Computed values

We ran HSE on a C vacancy neighboring a P substitutional on Si in 4H-carborundum (space group P63mc, no. 186) (remark: shallow levels aren't counted) and found that its maximum stable charge is 3 e and its most negative thermodynamically stable charge state is -1 e.

We ran HSE on Sc on Hf's site next to interstitial Cu in monoclinic HfO2 (space group P21/c) (remark: shallow levels aren't counted) and found that its maximum stable charge is 2 e and its most negative thermodynamically stable charge state is -2 e.